rhombohedral LaAlO₃, under 2 GPa | DFT (PBE) (remark: doubtful: it includes the strain energy of another functional's geometry) | enthalpy relative to the Imma structure -0.010 meV/atom